{"compound": "alpha-Al2O3", "space_group": "R-3c", "system": "Ge on Al's site next to Hf on Al's site, charge 0, atom: Ge with 3 O at 1.87 Å, part of the defect", "method": "HSE06 ΔSCF on r2SCAN geometries", "remark": "such values missed their lab check", "Ge 2p BE shift referenced to the germanium-on-aluminum defect with charge +1 [eV]": -2.28}
{"compound": "SiO₂ on Si₀.₇₅Ge₀.₂₅(001) biaxially strained to the Si lattice constant", "system": "Ge atom (bonded to 3 Si at 2.36 to 2.37 Å and 1 Ge at 2.43 Å; 4.5 Å from the defect's centre; 7.7 Å into the Si0.75Ge0.25 from the other interface) at interstitial H (charge -1; 8.9 Å into the Si0.75Ge0.25 from the interface) in a stack", "method": "PBEsol ΔSCF on HSE06 geometries", "remark": "atoms' shifts narrowly missed their lab check; one small model of the interface; the alloy is an ordered stand-in", "EB(Ge 2p) − ⟨EB⟩(Ge 2p inside defect-free Si₀.₇₅Ge₀.₂₅) [eV]": -0.26, "Ge 2p binding energy shift due to initial-state effects, relative to the line averaged over the Si₀.₇₅Ge₀.₂₅ interior before the defect is introduced [eV]": -0.25, "screening part of ΔBE(Ge 2p) vs. avg. BE inside defect-free Si₀.₇₅Ge₀.₂₅ [eV]": -0.01}